Q: What does DFT-r2SCAN give for WIr5 in Amm2 (+2.4% biaxial strain in the (100) plane)?
A: The largest W–ligand distance in the first coordination shell is 2.848 Å and the relative change in the (100) interplanar spacing is -1.571 %.

Task: estimate the DFT-PBEsol result for CaLaGdCu6 in P-6m2.
Answer: magnetization M 0.81 μB per atom

Q: What does MACE-MPA-0 (machine-learned potential) give for SnSiNi6Ge4 in P6/mmm?
A: The lowest zone-center optical phonon frequency (negative if imaginary) is -85.43 cm⁻¹.

Q: What does rev-vdW-DF2 give for Ba3SrGe2O6 in P-3m1 (+2% biaxial strain in the (10-10) plane, other dimensions held)?
A: The hole eff. mass (directional harmonic avg.) is 0.944 m₀.

Q: What does SevenNet-l3i5 (machine-learned potential) give for Zr6NiGe2 in P-62m?
A: The formation energy is -0.61 eV per atom.

Task: estimate the DFT-PBEsol result for V3Co4Ge2Si2 in #71.
Answer: θD^el 516.6 K

Q: What does v2-sregTM give for SrZrSb in #139?
A: The electronic DOS in a window of about ±0.2 eV centered on the Fermi energy is 0.960 states/eV per atom.

Task: estimate the TASK result for Ag3AsS4 in #121.
Answer: electron effective mass m* 0.24 m₀

Q: What does DFT-PBEsol give for Cs3TeO4F in #140?
A: The atomic volume is 23.1 Å³ per atom.

Task: estimate the DFT (LDA) result for CdPb3SSe3 in Imm2 (Imm2 order with 50% unlike pairs) (remark: doubtful: it includes the strain energy of another functional's geometry).
Answer: energy relative to the ordered Amm2 structure 10.25 meV atom⁻¹

Task: estimate the DFT-PBEsol result for WNi4Al3 in #139 (+2% uniaxial deformation along [001]).
Answer: atomic volume 12.3 Å³ per atom

Q: What does v2-sregTM give for Ta2MoO8 in #35 (remark: doubtful)?
A: The electron effective mass m* is 3.01 m₀.

Task: estimate the DFT-PBEsol result for PdSiSe in #29 (cell parameters taken from PdSiS).
Answer: θD^el 408.9 K

Q: What does PET-OMAD-S (machine-learned potential) give for Sn7SSe5Te in R3m?
A: The bulk modulus B is 54 GPa.

Task: estimate the DFT-r2SCAN result for Zr3MoC4 in #166.
Answer: bulk modulus B 258 GPa

Q: What does r2SCAN+D4 give for Cs2UO2Cl4 in #12 (+1.5% (001) biaxial strain)?
A: The lowest zone-center optical phonon frequency (negative if imaginary) is 38.90 cm⁻¹, the average high-frequency dielectric constant is 2.771 and the direction-averaged n(0) is 1.665.
In the lab, unstrained Cs2UO2Cl4 (C2/m) shows a refractive index of 1.608 (at 589 nm, least principal value).